| crystal | system | method | remark | ε_∞,aa | ε_∞ (E ∥ b) | optical dielectric constant along the c axis |
|---|---|---|---|---|---|---|
| anatase TiO2 with 2 Sc for Ti and 2 interstitial Li in 8 formula units | lowest arrangement found, stress-free, space group C2/m, the ideal anatase cell's axes a ≤ b | DFT (LDA) | the same calculation in PBEsol on the r2SCAN+rVV10 structure missed its lab check; functionals give different space groups | 5.89 | 5.78 | 5.41 |
| a (001) superlattice of perovskite SrTiO3 and BaTiO3 | 2 and 2 cation planes in turn, stress-free, space group Cm, pseudocubic axes a ≤ b | PBEsol on r²SCAN+rVV10 geometries | this method missed its lab check | 6.10 | 6.10 | 5.99 |